{"compound": "MoCr4Ir", "space_group": "F-43m", "system": "neutral Ir-on-Cr antisite, 24-atom cell, from the pure elements", "method": "PET-OMat-S (machine-learned potential)", "formation energy [eV]": -0.11}
{"compound": "tetragonal Sr2Pt4CuAl3", "space_group": "P-4m2", "system": "neutral Al vacancy (4-fold site), 30-atom simulation cell, with respect to the elemental phases", "method": "r2SCAN+SOC", "formation energy [eV]": 1.97}